Compound, System, Theory, Remark, Result
rutile cell of 16 TiO2 formula units with 2 Ti replaced with In and 1 O atom removed, "lowest arrangement found, stress-free, space group P1, the ideal rutile cell's axes a ≤ b", PBEsol, not checked against measurements; the rutile cell can't hold a distortion that may lower it; undoped rutile TiO2 comes out much too soft; includes local shifts around the defects, site-averaged Ti polar displacement δa 0.044 Å; mean Ti polar displacement along the b axis 0.051 Å; mean Ti polar displacement along the c axis 0.006 Å; polarization P from ionic displacements and formal charges 11.0 μC cm⁻²
8-formula-unit BaTiO3 perovskite supercell with 1 Ca substituted for Ba and 1 Hf for Ti, "one quasi-random cell, stress-free, space group R3m, pseudocubic axes a ≤ b ≤ c", LDA, not checked against measurements; includes local shifts around the defects, site-averaged Ti polar displacement δa 0.089 Å; mean Ti polar displacement along the b axis 0.089 Å; mean Ti polar displacement along the c axis 0.089 Å
anatase TiO2 with 2 La for Ti and 1 W for Ti in 16 formula units, "lowest arrangement found, stress-free, space group P1, the ideal anatase cell's axes a ≤ b", PBEsol, not checked against measurements; includes local shifts around the defects, site-averaged Ti polar displacement δa 0.003 Å; mean Ti polar displacement along the b axis 0.013 Å; mean Ti polar displacement along the c axis 0.009 Å
rutile-structured TiO2 with Ti-site co-substitution of 1 Sc and 1 Sb per 16-f.u. supercell, "lowest arrangement found, stress-free, space group Fmm2, the ideal rutile cell's axes a ≤ b", r2SCAN+rVV10, not checked against measurements; functionals disagree on whether it's polar; its symmetry isn't settled; undoped rutile TiO2 comes out much too soft; includes local shifts around the defects, site-averaged Ti polar displacement δa 0.000 Å; mean Ti polar displacement along the b axis 0.000 Å; mean Ti polar displacement along the c axis 0.020 Å